We ran r²SCAN on technetium in aluminum at 600 K and found that its volume change per solute atom is -6.05 Å^3. When tungsten in aluminum at 700 K is calculated with r²SCAN, the volume change per solute atom is -2.80 Å^3. We ran r²SCAN on molybdenum in aluminum at 600 K and found that its volume change per solute atom is -2.62 Å^3. When titanium in aluminum at 600 K is calculated with r²SCAN, the volume change per solute atom is 0.867 Å^3.